First-principles data

Crystal & Space group & System & Theory & Remark & Result \\
\hline
molybdenum monocarbide & P$\bar{6}$m2, no. 187 & silicon impurity atoms dissolved, chemical potentials bounded by the elemental phases or spontaneous vacancy formation, competing compounds not considered & RPBE on r2SCAN geometries & the same calculation in r2SCAN missed its lab check & Q (V_Mo mechanism, equilibrium, Mo-rich, from the most stable site) 9.10 eV; Mo-rich equilibrium activation enthalpy of diffusion via V_C, with its most stable site as the zero of energy 3.61 eV; C-rich equilibrium activation enthalpy of diffusion via V_Mo, with its most stable site as the zero of energy 8.00 eV; Q (V_C mechanism, equilibrium, C-rich, from the most stable site) 3.97 eV \\
molybdenum phosphide & P$\bar{6}$m2, no. 187 & calcium impurity atoms dissolved, chemical potentials bounded by the elemental phases or spontaneous vacancy formation, competing compounds not considered & DFT-r2SCAN & this method missed its lab check; this route is in doubt & Q (V_Mo mechanism, equilibrium, Mo-rich, from the most stable site) 6.02 eV; P-rich equilibrium activation enthalpy of diffusion via V_Mo, with its most stable site as the zero of energy 4.61 eV \\
Mo3Si & Pm-3n & dissolved K, rich limits set by the pure elements or spontaneous vacancies, ignoring other compounds & DFT-r2SCAN & this method missed its lab check & Q (V_Mo mechanism, equilibrium, Mo-rich, from the most stable site) 4.18 eV; Si-rich equilibrium activation enthalpy of diffusion via V_Mo, with its most stable site as the zero of energy 3.74 eV \\